DFT results

LiAg₂Cu₂Cl₅ [Cm] by DFT-PBE (remark: doubtful: the cell and its end members may not have kept one structure) → energy of mixing from Ag3Cu2Cl5 and Li3Cu2Cl5 in the C2/m structure 4.648 meV/atom